| Compound | Case | Theory | Remark | Arrhenius activation energy Ea with the adsorbed state as initial state, T = 250 °C [eV] | log10 of the prefactor of the reaction from the adsorbed state in s⁻¹ at 250 °C | Base-10 logarithm of the unimolecular rate constant from the adsorbed state in s⁻¹ at 250 °C |
|---|---|---|---|---|---|---|
| bare Ru(0001) slab | reaction Ir(MeCp)(chd) → C12H14Ir* + H* (by C-H scission; Ir(MeCp)(chd) = (1,3-cyclohexadiene)(methylcyclopentadienyl)iridium), 1.01 nm² cell, gas at 10 Pa | transition-state theory on r²SCAN+rVV10 | this method missed its lab check on sticking probabilities; a higher saddle may lie on the way; crowded by its periodic images; the adsorbed molecule has a nearly broken bond; with estimated vibrations | 1.17 | 14.2 | 3.0 |